r2SCAN+rVV10 run on CaMn2Cl6 in C2/m finished: calculated band gap = 3.25 eV
r2SCAN+D4 run on MoO2(OH)2 in Cmc21 finished: calculated band gap = 2.89 eV